DFT results

Sc3ZrN3 (I-43m)
functional: r²SCAN, with independent particles
k_film(248 nm): 1.18
film refractive index at 248 nm: 2.20